Computed values

Ca2Ge3O8 [R-3m] / r2SCANh / calculated least direct gap 4.78 eV / density 4.70 g/cm³ / energy above competing phases 71 meV/atom
V2In4Fe8CaO24 [P-3m1] / r2SCAN+U / density 5.03 g/cm³ / energy above competing phases 40 meV/atom
TaMoO4 [I41md] / DFT-HSE06 / formation energy -2.42 eV per atom
Ca3AsP [Pnma] / DFT-r2SCAN / formation energy -1.34 eV per atom
CrSn2O6 [P42/mnm] / r2SCAN+U+rVV10 (remark: the magnetic order is undecided) / net magnetic moment 0.22 μB per atom
Bi2Ag3Cs3 [Cmcm] / DFT-r2SCAN / formation energy -0.32 eV per atom
SnBiBa3O4 [P4/nmm], no spin / DFT-r2SCAN / formation energy -2.22 eV per atom
MnFeIn2O6 [P31m] / r2SCAN+U, by a search for non-collinear orders / net moment with spins free to turn 0.00 μB per formula unit
PdLa2S5 [P2_1/c] / r2SCAN+rVV10 / calculated band gap 0.57 eV
MoFeF6 [P2/c] / DFT-HSE06 / calculated least direct gap 1.32 eV / density 2.92 g/cm³ / energy above competing phases 19 meV/atom
Gd2Mo3O12 [Pba2], (100) surface / DFT-r2SCAN (remark: perhaps lowered by a distortion) / surface energy 0.63 J/m²
Al4CrC4 [P6_3/mmc] / DFT-r2SCAN (remark: the magnetic order is undecided) / largest atomic moment 1.56 μB / magnetisation 0.20 T / size of the spin polarisation at Fermi level 40 % / lead of parallel spins over the best other order 1 meV per magnetic atom
NiSr2O4 [I4/mmm] / r2SCAN+U / density 5.48 g/cm³ / states at Fermi level 0.655 per eV per atom
MoCrSc2N5 [P3m1] / DFT-r2SCAN / calculated band gap 0.00 eV
Cu2HfO3 [P21/c] / r2SCAN+rVV10 / net magnetic moment 0.00 μB per atom
V2CuS4 [P-3m1], no spin / DFT-r2SCAN / density 4.14 g/cm³ / cohesive energy 4.40 eV/atom / states at Fermi level 0.695 per eV per atom [experiment: V2CuS4 (spinel, Fd-3m): density 4.12 g/cm³ (X-ray density)]
LiPbNdIrO6 [P21] / r2SCANh (remark: 4f moments left out) / net magnetic moment 0.00 μB per atom
Cu2ZnMn(AsO4)2 [C2/m] / r2SCAN+U / calculated least direct gap 0.97 eV
RuTi3O8 [Cm] / r2SCAN+U / largest atomic moment 1.02 μB
CaLa2ZrSe6 [Pnnm] / r2SCAN+rVV10 / formation energy -2.11 eV per atom
W2CuSn [P3m1] / DFT-r2SCAN / volume 17.9 Å³ per atom
ZrAlScO5 [Pbam], no spin / r2SCAN+U / formation energy -3.65 eV per atom
FeNiMgLiO4 [I-4m2] / r2SCAN+U / shear modulus 111 GPa / Young's modulus 274 GPa
BaSiBi2 [P-1] / DFT-r2SCAN / volume 34.5 Å³ per atom